{"compound": "Cs2RbInF4", "space_group": "P2/m", "method": "HSE06 hybrid DFT", "mean distance from the In site to its 6 nearest neighbours [Å]": 2.850}